Computed values

Q: What does DFT (r2SCAN) give for K₄Bi₂O₅ (P-1)?
A: The volume per atom is 20.6 Å^3/atom.

Task: estimate the DFT (r2SCAN) result for Ba₂AgAl₃ (Cm).
Answer: volume per atom 29.3 Å^3/atom

Q: What does r2SCAN+U give for Ag₇NiF₁₂ (R-3)?
A: The volume per atom is 20.3 Å^3/atom.

Q: What does r2SCAN+rVV10 give for TlHgRuCl₆ (C2)?
A: The volume per atom is 26.6 Å^3/atom.